Calculated properties

formula & space group & system & theory & remark & result \\
\hline
aqueous-phase reaction with reactants H$_3$PO$_4$ + Sb(OH)$_2$(OSb(OH)$_2$) and products P(O)(OH)$_2$(OSb(OH)$_2$) + Sb(OH)$_3$ & - & 1 M undissociated species in pure water, implicit solvent only & LC-ωPBE-D3(BJ)/SMD//B3LYP-D4 & checked against only a few measurements & Gibbs energy of reaction at 25 °C -24.0 kJ/mol \\
the reaction CCO* → CO* + C* on Co(0001) & - & - & r²SCAN+rVV10//rev-vdW-DF2 & the same calculation in rev-vdW-DF2 missed its lab check & activation barrier from the adsorbed reactant 1.04 eV \\
aqueous conversion of [Sb(C3H2O4)(OH)(H2O)] (seesaw, singlet, ligand bound by 2 carboxyl O) to [Sb(C3H2O4)(OH)] (trigonal pyramidal, singlet, ligand bound by 2 carboxyl O) & - & balanced by liquid water; ligand, in any protonation state: malonate & PBE0-D3(BJ)/SMD//B3LYP-D4 with no outer waters & not checked against measurements & standard Gibbs energy change at 25 °C 1.8 kJ/mol \\
hydroxyl-terminated monoclinic-phase HfO$_2$(001) carrying 7.6 bridging OH groups per nm², after 7.6 OH groups per nm² were each replaced by one F & - & reaction OH(surface) + HF(g) → F(surface) + H2O(g), 1.05 nm² slab cell & HSE06//r²SCAN+rVV10 & not checked against measurements & mean reaction energy (from zero up to this coverage) -0.40 eV; mean reaction energy (from 5.7 per nm² up to this coverage) -0.39 eV \\
amorphous SiO$_2$ with 4.1×10¹⁴ OH/cm² & - & reaction O-H* + HfCp(OMe)3 → O-Hf(C5H5)(OMe)2* + MeOH (HfCp(OMe)3 = (cyclopentadienyl)trimethoxohafnium), in-plane cell area 1.45 nm² & r²SCAN+rVV10 & one patch of a glass that a learned potential made; the slab has a lower form & Bader charge of the reacting H atom at the transition state 0.65 e; Bader charge of the reacting Hf atom at the transition state 2.55 e \\
amorphous indium-zinc oxide (1:1 In:Zn) & - & Zn atom (bonded to 4 O at 1.90 to 2.19 Å), defect-free, melt-quenched sample 2 & LAK on r²SCAN geometries & such values missed their lab check; a learned potential made the glass; the sign means little, as η is near 1 & quadrupole coupling C_Q of ⁶⁷Zn 31.1 MHz \\
substitutional H on one Si site 6.1 Å below the Si-terminated CoSi$_2$(111) surface & - & H sits at the side of the vacancy, whose formation is included & rev-vdW-DF2 & this method missed its lab check on pure metals; the thin clean slab is slightly more stable with its upper planes slid & substitution energy (H taken from gaseous ½ H2, Si returned to solid Si) 2.14 eV \\
alpha-Al$_2$O$_3$ & R$\bar{3}$c & point defect Ni$_\text{Al}$, q = -1, S = 2/2, without phonon–carrier scattering, n$_{def}$ = 1×10²⁰ cm⁻³ & r²SCAN + T-matrix and Boltzmann transport & this method missed its lab check on dopants that give free carriers; the defect's scattering is probably a little low; leaves out scattering by the defect's spin or reorientation & mean phonon-defect scattering rate from the force-constant change alone (2 THz) 0.065 ns⁻¹; mean phonon-defect scattering rate from the force-constant change alone (3 THz) 0.34 ns⁻¹; mean phonon-defect scattering rate from the force-constant change alone (4 THz) 1.2 ns⁻¹; mean phonon-defect scattering rate from the force-constant change alone (6 THz) 9.0 ns⁻¹; mean phonon-defect scattering rate from the force-constant change alone (8 THz) 26 ns⁻¹; mean phonon-defect scattering rate from the force-constant change alone (12 THz) 74 ns⁻¹ \\
4H-SiC & P63mc & O on C's site next to a vacancy of C, 4H polytype, charge +1, spin 1/2, on the hexagonal site of C and the quasi-cubic site of C, about Cs symmetry, nucleus: O with 3 Si at 1.84 to 1.85 Å, part of the defect, 3.71 Å from the atom with the most spin & HSE06 & - & isotropic ¹⁷O hyperfine coupling a 4.20 MHz; axial ¹⁷O hyperfine coupling b (A∥ = a + 2b) 0.30 MHz; quadrupole coupling eQVzz/h of ¹⁷O 6.37 MHz; field-gradient asymmetry η 0.01; net spin on the atom (in its Voronoi cell) -0.004 electrons; net p spin on the atom (in its PAW sphere) -0.002 electrons \\
Ni on Co(0001) in pseudomorphic registry & - & 3 ML film & r²SCAN+rVV10 & - & work function 4.93 eV; shortest distance from the first layer to substrate Co 2.47 Å; Bader charge per atom of the first layer -0.07 e; magnitude of the top layer's Hirshfeld spin moment per atom 0.81 μB; top layer's d-band centre relative to the Fermi level -1.85 eV \\
the reaction W(CH3)Br* → WBr* + CH3* on W(110) & - & - & RPBE//rev-vdW-DF2 & - & activation barrier from the adsorbed reactant 0.96 eV \\
Al$_3$Sc & Pm$\bar{3}$m & point defect Si$_\text{Sc}$, Δμ$_i$ ≤ 0 and vacancy E$_f$ ≥ 0 as the only bounds on the rich limits, no limits from other compounds & PBEsol on r²SCAN geometries & not checked against measurements & solution energy (Al-rich, Si from bulk Si) 1.26 eV; solution energy (Sc-rich, Si from bulk Si) 3.15 eV \\